DFT results

monoclinic Hf2 Se8 Ta1 Ti1 (P2/m); optB88-vdW; electronic density of states near the Fermi level (within about 0.4 eV) 0.367 states/eV per atom
monoclinic Au3 Cu1 V2 (Pm); PET-OMat-S (machine-learned potential); cell volume per atom 16 Å3/atom
monoclinic Al2 In2 S1 Se3 (Pm); HSE06+D3(BJ); formation enthalpy -0.8 eV per atom
monoclinic Bi3 K6 Na6 Sb1 (Cm); PBEsol; formation enthalpy -0.4 eV per atom
Ba2CoReO6 (Fm-3m), neutral O vacancy, 40-atom cell, from the pure elements; r2SCAN (remark: not the ground state; doubtful); E_f 4.8 eV
(1 1 0)-oriented cubic Hf1 Sc1 Zn2 surface (Fm-3m), 6.9 Å thick film; PET-OMAD-S (machine-learned potential); surface energy σ 1.6 J/m²
trigonal Cu1 Hf1 Zn1 (P31m), In_Zn defect, site fraction 1/9; r2SCAN; energy of substitution 0.1 eV
(1 0 0)-oriented orthorhombic Ba6 In1 Mg2 surface (Fmmm), 12.1 Å thick film; BLYP; vacuum work function 0.9 eV
cubic Ag1 Mg1 Pt1 Zr1 (F-43m), Ti_Zr defect, site fraction 1/8; r2SCAN; electronic density of states near the Fermi level (within about 0.4 eV) 0.608 states/eV per atom
orthorhombic Ag1 S1 Tl1 (Pnma); HSE06; theoretical direct gap Eg,dir 1.031 eV
(0 0 1)-oriented tetragonal Cs1 I2 Li1 surface (P4/nmm), 10.5 Å thick film; rev-vdW-DF2; E_vac − E_CBM 1.8 eV
(11-20)-oriented rhombohedral Cl6 Cs1 I1 surface (R-3m), 10.0 Å thick film; PBEsol; ionisation energy 7.3 eV